Calculations on monoclinic SnCdAg₂TeS₂Se (space group No. 8) with HSE06 yield a lattice parameter a of 8.636 Å, a b-axis length of 8.306 Å, a c of 7.519 Å, a ρ of 5.369 g/cm³, an average nearest-neighbor distance of 2.539 Å and a ∠(a, c) of the conventional cell of 124.6 °.
Calculations on rhombohedral ordered CaNiSi₀.₇₅Ge₀.₂₅ (space group No. 146) ((0001) in-plane biaxial strain of +4.5%, no out-of-plane cell relaxation) with HISS yield a N(E) within ~0.4 eV of E_F of 0.246 states/eV per atom, a strain energy of 40.27 meV per atom and an avg. in-plane stress (+ = tension) of 6.750 GPa.
Calculations on PbSe (space group I-43m) with PBEsol (remark: doubtful: two programs disagree under PBEsol) yield a reflectance R at λ = 589 nm of 29.38 %, a refractive index n (λ = 589 nm) of 3.310 and an imaginary refractive index (589 nm) of 0.415. Experimentally, PbSe (Fm-3m) has a refractive index of 4.65 (at 1240 nm).
Calculations on Nb2GeSe2 (space group R-3m) (-3.6% uniaxial strain along [1-100], other dimensions held) with rev-vdW-DF2 yield a N(E) within ~0.2 eV of E_F of 0.708 states/eV per atom, a strain energy of 11.26 meV per atom and a uniaxial normal stress (compression negative) of -4.387 GPa.
Calculations on cubic silver tetracyanoborate (AgBC₄N₄) (space group No. 215) with GAM yield a volume per atom of 20.0 Å³ per atom.
With r2SCAN, we obtain for Cu4P3S4 (space group P-1) (-0.8% biaxial strain in the (001) plane) a longest Cu–neighbour distance in the first coordination sphere of 2.934 Å and an out-of-plane strain ε_⊥ for the (001) orientation of 0.779 %.
Calculations on tetragonal Ca₄Zn₂N₂BiSb (space group No. 123) with TM yield a volume per atom of 20.1 Å³ per atom.
Calculations on Mn2NiAl2B2 (space group Cmmm) with PBEsol yield a volume per atom of 9.7 Å³ per atom.
Calculations on rhombohedral Cd₃BeTe₃S (space group No. 160) with r2SCAN yield an enthalpy of formation of -0.57 eV/atom.
With r2SCAN, we obtain for Zr4AuHgC2 (space group P-6m2) a N(E) within ~0.2 eV of E_F of 0.565 states/eV per atom.
With r2SCAN, we obtain for monoclinic Fe₂As₂O₇ (space group No. 12) a total magnetic moment per atom of 0.00 μB/atom.
Calculations on rhombohedral La₂GeCl₂ (space group No. 166) (biaxially strained by +1.6% in the (0001) plane) with HSE06+D3 yield a theoretical lowest direct bandgap of 1.075 eV, a hole eff. mass (directional harmonic avg.) of 0.734 m_0, a strain energy of 4.379 meV per atom and an avg. in-plane stress (+ = tension) of 1.444 GPa.
With PBEsol, we obtain for NiAs-type SnAu (under uniaxial strain of +0.75% in the [0001] direction) a N(E) within ~0.2 eV of E_F of 0.330 states/eV per atom, a mean Fermi velocity ⟨v_F⟩ of 11.53 10⁵ m/s, a strain energy of 0.577 meV per atom and a uniaxial normal stress (compression negative) of 1.007 GPa.
With r2SCAN, we obtain for TaCoNi2Al4 (space group P4/mmm) a total magnetic moment per atom of 0.16 μB/atom.
Calculations on rhombohedral SnCr₂NiO₆ (space group No. 146) (biaxially strained by +0.75% in the (112̄0) plane) with PBEsol yield a highest spin moment of any atom of 2.800 Bohr magnetons, a strain energy of 0.985 meV per atom and an avg. in-plane stress (+ = tension) of 2.308 GPa.
With LAK, we obtain for monoclinic MgAgPS₂O₂ (space group No. 5) a theoretical lowest direct bandgap of 3.592 eV.
With GW (G₀W₀@HSE06), we obtain for triclinic C₃H₅N₉ (space group No. 2) (biaxially strained by +1.5% in the (001) plane) a theoretical E_gap of 6.78 eV.
Calculations on rhombohedral W₅Mo₂ (space group No. 166) with optB88-vdW yield a N(E) within ~0.2 eV of E_F of 0.530 states/eV per atom.
Calculations on Au3Ag4In2 (space group C2/m) with SevenNet-l3i5 (machine-learned potential) yield an enthalpy of formation of -0.12 eV/atom.
Calculations on trigonal Ta₃W₂Nb₄ (space group No. 164) with LDA (VWN) (remark: doubtful) yield a N(E) within ~0.2 eV of E_F of 1.022 states/eV per atom.
With SCAN+rVV10, we obtain for rhombohedral GaAl₃Mn₃YO₁₂ (space group No. 148) (up-up-down spin configuration) a highest spin moment of any atom of 3.729 Bohr magnetons and an energy relative to the solution from a ferromagnetic initial guess of -13.34 meV per Mn atom.
With HSE06, we obtain for orthorhombic AgPd₃Fe (space group No. 63) an enthalpy of formation of -0.23 eV/atom.
Calculations on V2Al5Fe (space group Cmmm) (at 5 GPa) with r2SCAN yield a total magnetic moment per atom of 0.63 μB/atom.
Calculations on cubic AlZnCoRh (space group No. 216) with vdW-DF3-opt1 yield a volume per atom of 12.3 Å³ per atom.